Calculated properties

| formula | space group | system | functional | total spin population on the C atoms [electrons] | total spin population on the Cl atoms [electrons] | total spin population on the O atoms [electrons] | total spin population on the Si atoms [electrons] |
|---|---|---|---|---|---|---|---|
| 4H-silicon carbide | P63mc, hexagonal | interstitial O atom complexed with a Cl atom occupying a C lattice site, 4H polytype, charge 0, spin 1/2, on the quasi-cubic site of C, about Cs symmetry | DD-PBE0 on HSE06 geometries | 0.29 | 0.02 | 0.00 | 0.69 |